crystal	symmetry	theory	remark	result
MgRhF6	R-3	DFT-r2SCAN	-	site-averaged Rh spin moment (incl. induced contributions) 1 μ_B
EuTa2O6	Pnma	r2SCAN+U	-	site-averaged Eu spin moment (incl. induced contributions) 6.99 μ_B
NiFeF4	Pnc2	r2SCAN+U	-	site-averaged Ni spin moment (incl. induced contributions) 2 μ_B; site-averaged Fe spin moment (incl. induced contributions) 4 μ_B
Rh2Pt9Cu	P4/mmm	DFT-r2SCAN	-	site-averaged Rh spin moment (incl. induced contributions) 1.43 μ_B
Cs2RbWF6	Fm-3m	r2SCAN+U	-	site-averaged W spin moment (incl. induced contributions) 3 μ_B
NbP2Se6	P1	DFT-r2SCAN	-	site-averaged Nb spin moment (incl. induced contributions) 1 μ_B
FeRu2O6	P4_2/mnm	DFT-r2SCAN	-	site-averaged Fe spin moment (incl. induced contributions) 2.84 μ_B
Cs3TlCr2Br9	P-3m1	DFT-r2SCAN	-	site-averaged Cr spin moment (incl. induced contributions) 3.5 μ_B
AgFe(SeO4)2	C2/m	r2SCAN+U	-	site-averaged Fe spin moment (incl. induced contributions) 5 μ_B
V2CSb	R-3m	DFT-r2SCAN	With all its spins parallel, the crystal lies 23 meV per spin above this order in r2SCAN, which is far less than in the model. So its spins don't follow the model, and none of these values can be relied on	site-averaged V spin moment (incl. induced contributions) 0.79 μ_B
BaCoGa2	Cmcm	DFT-r2SCAN	-	site-averaged Co spin moment (incl. induced contributions) 1.65 μ_B
TlCuVCl5	C2/c	r2SCAN+U+rVV10	-	site-averaged V spin moment (incl. induced contributions) 2 μ_B
Ag2AuV3S6	P-62m	DFT-r2SCAN	With all its spins parallel, the crystal lies 14 meV per spin above this order in r2SCAN, which is far less than in the model. So its spins don't follow the model, and none of these values can be relied on	site-averaged V spin moment (incl. induced contributions) 0.49 μ_B
Ba2ZnFeO6	Fm-3m	DFT-r2SCAN	-	site-averaged Fe spin moment (incl. induced contributions) 3.99 μ_B
Fe(BF4)2	C2/m	r2SCAN+U+rVV10	-	site-averaged Fe spin moment (incl. induced contributions) 4 μ_B
TaVPt2	Cmmm	DFT-r2SCAN	With all its spins parallel, the crystal lies 92 meV per spin above this order in r2SCAN, which is far less than in the model. So its spins don't follow the model, and none of these values can be relied on	site-averaged V spin moment (incl. induced contributions) 1.59 μ_B
Ti3V2As3	P6_3/mcm	DFT-r2SCAN	-	site-averaged Ti spin moment (incl. induced contributions) 0.17 μ_B
Cs2NbI4Br2	I4/mmm	r2SCAN+rVV10	-	site-averaged Nb spin moment (incl. induced contributions) 1 μ_B
LiMoF4	P2_1/c	r2SCAN+U	-	site-averaged Mo spin moment (incl. induced contributions) 3 μ_B
Mn2WGe	Pmmm	DFT-r2SCAN	With all its spins parallel, the crystal lies 26 meV per spin above this order in r2SCAN, which is far more than in the model. So its spins don't follow the model, and none of these values can be relied on	site-averaged Mn spin moment (incl. induced contributions) 2.32 μ_B
CrMnAlB2	Amm2	DFT-r2SCAN	With all its spins parallel, the crystal lies 59 meV per spin above this order in r2SCAN, which is far less than in the model. So its spins don't follow the model, and none of these values can be relied on	site-averaged Cr spin moment (incl. induced contributions) 0.51 μ_B; site-averaged Mn spin moment (incl. induced contributions) 1.76 μ_B
CdNi(TeO3)2	P1	r2SCAN+U	-	site-averaged Ni spin moment (incl. induced contributions) 2 μ_B
FeGa2S4	I-4	DFT-r2SCAN	-	site-averaged Fe spin moment (incl. induced contributions) 4 μ_B
ScCrV2O6	P1	r2SCAN+U	-	site-averaged Cr spin moment (incl. induced contributions) 3 μ_B
Ca2MnZrO6	P21/c	r2SCAN+U	-	site-averaged Mn spin moment (incl. induced contributions) 3 μ_B
Li6CuCl8	I4/mmm	r2SCAN+U	-	site-averaged Cu spin moment (incl. induced contributions) 1 μ_B
Ca2NiCoN2	Pmmm	DFT-r2SCAN	-	site-averaged Ni spin moment (incl. induced contributions) 0.61 μ_B; site-averaged Co spin moment (incl. induced contributions) 1.38 μ_B
KGdCoO3	Cmcm	DFT-r2SCAN	-	site-averaged Gd spin moment (incl. induced contributions) 6.97 μ_B; site-averaged Co spin moment (incl. induced contributions) 2.97 μ_B
Co2PdPtSi2	P4mm	DFT-r2SCAN	-	site-averaged Co spin moment (incl. induced contributions) 0.27 μ_B
NiIr2Pt	I-4m2	DFT-r2SCAN	-	site-averaged Ni spin moment (incl. induced contributions) 1.06 μ_B
V2CrFe	Fm-3m	DFT-r2SCAN	-	site-averaged V spin moment (incl. induced contributions) 1.68 μ_B; site-averaged Cr spin moment (incl. induced contributions) 1.89 μ_B; site-averaged Fe spin moment (incl. induced contributions) 2.04 μ_B
Li3MnO2F2	Cmmm	DFT-r2SCAN	-	site-averaged Mn spin moment (incl. induced contributions) 3.95 μ_B